C₄H₁₀Hg₂O₆P₂ (P2₁/c); r²SCAN+rVV10; E(VB) − E(VB−1) 0.00 eV
Ag2S (P4/nmm); r²SCAN+rVV10; E(VB) − E(VB−1) 0.00 eV
Cs₂YF₅ (P4/mmm); r²SCAN; E(VB) − E(VB−1) 0.00 eV
Cs₂PtSb₂ (Cmcm); r²SCAN+rVV10; E(VB) − E(VB−1) 0.00 eV
K₂Pt (Fm-3m); r²SCAN; E(VB) − E(VB−1) 0.00 eV
C₁₁H₁₀AuCl₄N (P-1); r²SCAN+rVV10; E(VB) − E(VB−1) 0.33 eV
Cs₃InBi₂ (Ibam); r²SCAN+rVV10; E(VB) − E(VB−1) 0.03 eV
YCuSnSe₃ (P2₁/m); r²SCAN; E(VB) − E(VB−1) 0.00 eV